DFT results

We ran DFT-LDA on Sn2Bi2Te2S3 [Cm] (remark: doubtful: the cell and its end members may not have kept one structure) and found that its mixing energy relative to Sn2Bi2Te5 and Sn2Bi2S5 in the Cm structure is 36.52 meV atom⁻¹.